MVS gives ordered In₀.₇₅Al₀.₂₅P₀.₂₅As₀.₇₅ (space group R3m) (uniaxial [11̄00] strain of -1.5%) a calculated Eg of 1.71 eV. When NbN (δ, cubic, Fm-3m) at ambient pressure is measured, the band gap is 0 eV (a metal, no gap). DFT-r2SCAN gives WC-type NbN (space group P-6m2) (at 5 GPa) a calculated Eg of 0.00 eV. revPBE0+SOC gives Pb3Sn2S3Se2 (space group R3m) a calculated Eg of 1.31 eV. DFT-HSE06 predicts that Ti₄CN₃ (space group P2/m) has a calculated Eg of 0.00 eV.